First-principles data

## VNbO4 [I41md], neutral vanadium-on-Nb antisite defect, periodic cell with 36 atoms
r²SCAN results
mean radial displacement of the defect's first coordination shell (positive outward): -0.015 angstrom
maximum change in position of a host atom: 0.149 angstrom

## Ga2AsSb [R3m], neutral As-on-Sb antisite (site 1 of 2), 32-atom cell
GGA-PBEsol results
mean radial displacement of the defect's first coordination shell (positive outward): -0.118 angstrom
maximum change in position of a host atom: 0.121 angstrom

## La7RuPdTe2 [Cm], neutral Vac_La center (site 1 of 7), periodic cell with 33 atoms
LDA results
mean radial displacement of the defect's first coordination shell (positive outward): 0.006 angstrom
maximum change in position of a host atom: 0.484 angstrom

## θ-tantalum nitride [P-6m2], neutral Vac_Ta center, periodic cell with 36 atoms
GGA-PBEsol results
mean radial displacement of the defect's first coordination shell (positive outward): 0.102 angstrom
maximum change in position of a host atom: 0.150 angstrom

## TaNb2P3 [Cm], neutral Vac_Nb center (site 4 of 4), periodic cell with 36 atoms
GGA-PBEsol results
mean radial displacement of the defect's first coordination shell (positive outward): -0.054 angstrom
maximum change in position of a host atom: 0.092 angstrom

## IrMoO5 [Amm2], neutral Vac_Mo center, +1.2% biaxial strain in the (001) plane of the ordered structure, 28-atom supercell
GGA-PBEsol results
mean radial displacement of the defect's first coordination shell (positive outward): 0.190 angstrom
maximum change in position of a host atom: 0.617 angstrom

## Ga2AlAs3 [P3m1], neutral Al_As center (next to 4 Ga), periodic cell with 24 atoms
GGA-PBEsol results
mean radial displacement of the defect's first coordination shell (positive outward): 0.045 angstrom
maximum change in position of a host atom: 0.071 angstrom

## Sb4Se3Te3 [P-1], neutral Sb vacancy (site 1 of 2), 30-atom cell
PBE+D3(BJ) results
mean radial displacement of the defect's first coordination shell (positive outward): -0.028 angstrom
maximum change in position of a host atom: 0.356 angstrom

## ordered AlP0.25As0.75 [Cm], neutral Al_P center (site 2 of 2), periodic cell with 32 atoms
GGA-PBE results
mean radial displacement of the defect's first coordination shell (positive outward): 0.156 angstrom
maximum change in position of a host atom: 0.183 angstrom

## Ba3Hf2TiO9 [P-3m1], neutral Ba vacancy (site 1 of 2), 30-atom cell
GGA-PBEsol results
mean radial displacement of the defect's first coordination shell (positive outward): 0.033 angstrom
maximum change in position of a host atom: 0.098 angstrom

## vacancy-ordered double perovskite Cs2SnBr6 [Fm-3m], neutral Cs vacancy, 36-atom cell
GGA-PBEsol results
mean radial displacement of the defect's first coordination shell (positive outward): 0.040 angstrom
maximum change in position of a host atom: 0.041 angstrom

## CaCd2As2 [P-3m1], neutral Ca vacancy, 30-atom cell
GGA-PBE results
mean radial displacement of the defect's first coordination shell (positive outward): 0.023 angstrom
maximum change in position of a host atom: 0.105 angstrom

## inverse perovskite Sc3AlN, neutral Vac_N center, periodic cell with 40 atoms
GGA-PBEsol results
mean radial displacement of the defect's first coordination shell (positive outward): 0.043 angstrom
maximum change in position of a host atom: 0.043 angstrom

## ordered Cs2Hg0.5Cd0.5Te [R-3m], neutral Vac_Te center, biaxial ε∥ = -2% in (0001) ({111} in cubic indices), 32 atoms/cell
GGA-PBE results
mean radial displacement of the defect's first coordination shell (positive outward): 0.024 angstrom
maximum change in position of a host atom: 0.176 angstrom

## HfTiZr2O8 [C222], neutral O vacancy (next to 1 Hf and 2 Zr), 36-atom cell
GGA-PBEsol results
mean radial displacement of the defect's first coordination shell (positive outward): -0.013 angstrom
maximum change in position of a host atom: 0.093 angstrom

## TiVO4 [Cmmm], neutral vanadium-on-Ti antisite defect, periodic cell with 24 atoms
GGA-PBEsol results
mean radial displacement of the defect's first coordination shell (positive outward): -0.035 angstrom
maximum change in position of a host atom: 0.047 angstrom

## Ge3Si [P-1], neutral Si-on-Ge antisite (next to 2 Ge and 2 Si), 32-atom cell
r²SCAN results
mean radial displacement of the defect's first coordination shell (positive outward): -0.038 angstrom
maximum change in position of a host atom: 0.040 angstrom

## ordered Si0.5Ge0.5 [P1], neutral Vac_Si center (site 4 of 4), periodic cell with 32 atoms
GGA-PBE results
mean radial displacement of the defect's first coordination shell (positive outward): -0.129 angstrom
maximum change in position of a host atom: 0.454 angstrom

## lead tetrafluoride [I4/mmm], neutral Vac_F center (1-fold site), periodic cell with 25 atoms
PBE+D3(BJ) results
mean radial displacement of the defect's first coordination shell (positive outward): 0.486 angstrom
maximum change in position of a host atom: 0.563 angstrom

## VNbCN [P3m1], neutral Va_Nb center, -1.5% biaxial strain in the (0001) plane, 36-atom supercell
GGA-PBEsol results
mean radial displacement of the defect's first coordination shell (positive outward): 0.039 angstrom
maximum change in position of a host atom: 0.071 angstrom

## ordered Ge0.5Si2.5C [Pmm2], neutral Vac_Si center (site 5 of 5), periodic cell with 32 atoms
GGA-PBE results
mean radial displacement of the defect's first coordination shell (positive outward): 0.326 angstrom
maximum change in position of a host atom: 0.345 angstrom

## Sr2CaF6 [P-3m1], neutral Vac_Sr center, periodic cell with 36 atoms
LDA results
mean radial displacement of the defect's first coordination shell (positive outward): 0.145 angstrom
maximum change in position of a host atom: 0.175 angstrom

## ordered ZnS0.75Se0.25 [P3m1], neutral S_Se center, periodic cell with 32 atoms
GGA-PBE results
mean radial displacement of the defect's first coordination shell (positive outward): -0.081 angstrom
maximum change in position of a host atom: 0.096 angstrom

## manganese diboride [P6/mmm], neutral Mn_B center, periodic cell with 24 atoms
GGA-PBEsol results
mean radial displacement of the defect's first coordination shell (positive outward): 0.090 angstrom
maximum change in position of a host atom: 0.285 angstrom